r2SCAN, initial state alone gives Bi6Mg3Te2Br8 (P-1) (element: Bi) a mean initial-state E<sub>B</sub>(Bi 4f7/2) of 156.78 eV and a largest initial-state Bi 4f7/2 core-level shift between any two sites of 0.07 eV.